{"formula": "2H-AgFeO2", "sg": "P63/mmc", "xc": "spin-polarised G0W0 from HSE06", "energy of the lowest unoccupied d state relative to the CBM (G0W0 on HSE06) [eV]": 0.00}
{"formula": "AgNiF3", "sg": "R-3c, rhombohedral", "case": "start: HSE06", "xc": "spin-polarised G0W0 from HSE06", "energy of the lowest unoccupied d state relative to the CBM (G0W0 on HSE06) [eV]": 2.84}
{"formula": "cubic rubidium manganese trifluoride", "case": "start: HSE06", "xc": "spin-polarised G0W0 from HSE06", "energy of the lowest unoccupied d state relative to the CBM (G0W0 on HSE06) [eV]": 2.61}
{"formula": "KZnCrO3", "sg": "R3m, rhombohedral", "case": "start: HSE06", "xc": "spin-polarised G0W0 from HSE06", "energy of the lowest unoccupied d state relative to the CBM (G0W0 on HSE06) [eV]": 0.50}
{"formula": "CdNiO2", "sg": "R-3m, rhombohedral", "case": "start: HSE06", "xc": "spin-polarised G0W0 from HSE06", "energy of the lowest unoccupied d state relative to the CBM (G0W0 on HSE06) [eV]": 1.87}
{"formula": "BaCrF6", "sg": "C2/m, monoclinic", "xc": "spin-polarised G0W0 from HSE06", "energy of the lowest unoccupied d state relative to the CBM (G0W0 on HSE06) [eV]": 0.00}
{"formula": "RuV(BO3)2", "sg": "R-3, rhombohedral", "case": "start: HSE06", "xc": "spin-polarised G0W0 from HSE06", "energy of the lowest unoccupied d state relative to the CBM (G0W0 on HSE06) [eV]": 0.00}
{"formula": "RbCoO2", "sg": "I-42d", "case": "start: HSE06", "xc": "spin-polarised G0W0 from HSE06", "energy of the lowest unoccupied d state relative to the CBM (G0W0 on HSE06) [eV]": 0.00}
{"formula": "FeCrO3", "sg": "R-3", "xc": "spin-polarised G0W0 from HSE06", "energy of the lowest unoccupied d state relative to the CBM (G0W0 on HSE06) [eV]": 0.00}
{"formula": "rutile cobalt fluoride", "case": "start: HSE06", "xc": "spin-polarised G0W0 from HSE06", "energy of the lowest unoccupied d state relative to the CBM (G0W0 on HSE06) [eV]": 0.82}
{"formula": "γ-lithium iron(III) oxide", "xc": "spin-polarised G0W0 from HSE06", "energy of the lowest unoccupied d state relative to the CBM (G0W0 on HSE06) [eV]": 0.00}
{"formula": "InCrO3", "sg": "R3c", "case": "start: HSE06", "xc": "spin-polarised G0W0 from HSE06", "energy of the lowest unoccupied d state relative to the CBM (G0W0 on HSE06) [eV]": 0.90}
{"formula": "CdNiF4", "sg": "P2/c", "case": "start: HSE06", "xc": "spin-polarised G0W0 from HSE06", "energy of the lowest unoccupied d state relative to the CBM (G0W0 on HSE06) [eV]": 2.01}
{"formula": "BeFe2(SO4)F4", "sg": "Amm2, orthorhombic", "case": "start: HSE06", "xc": "spin-polarised G0W0 from HSE06", "energy of the lowest unoccupied d state relative to the CBM (G0W0 on HSE06) [eV]": 0.00}
{"formula": "RbLiMnO2", "sg": "Amm2", "case": "start: HSE06", "xc": "spin-polarised G0W0 from HSE06", "energy of the lowest unoccupied d state relative to the CBM (G0W0 on HSE06) [eV]": 1.82}
{"formula": "FeNbF6", "sg": "P-1, triclinic", "xc": "spin-polarised G0W0 from HSE06", "energy of the lowest unoccupied d state relative to the CBM (G0W0 on HSE06) [eV]": 0.00}